r2SCAN+rVV10 run on PdPt₃Se₄ in #65 finished: G = 20.6 GPa, modulus of elasticity = 58.4 GPa
r2SCAN run on Li4ReO5 in I4/m finished: G = 69.1 GPa, modulus of elasticity = 164 GPa
r2SCAN run on PrFeRu₃Si₄ in #139 finished: G = 98.3 GPa, modulus of elasticity = 246 GPa
r2SCAN+rVV10 run on LiCu₃Br₃Cl in #160 finished: G = 9 GPa, modulus of elasticity = 26 GPa